First-principles data

LDA run on ordered Sc0.5Al0.5N [Pmn2_1] (remark: doubtful: it relaxed to a cell whose proportions differ from the given one's by over 8%) finished: theoretical band gap = 1.13 eV
PBEsol run on ordered In0.5Ga0.5As [P3m1], (11-20)-oriented surface, 8.3 Å film finished: electron affinity = 3.91 eV